Simulation summary

r2SCAN+rVV10 gives MoOCl4 adsorbed on dried non-crystalline SiO2 featuring exposed, strained Si sites and free OH groups at an areal density of 1.4 nm⁻² (1.45 nm² supercell) (remark: one patch of a glass that a learned potential made; the slab has a lower form) a minimum Cl(molecule)–Si(surface) distance of 2.23 Å, a minimum Mo(molecule)–O(surface) distance of 2.24 Å, a minimum Cl(molecule)–H(surface) distance of 2.40 Å, a percentage elongation of the most stretched Mo-Cl bond of the adsorbate of 10 % and a net Bader charge of the adsorbed molecule of -0.04 e.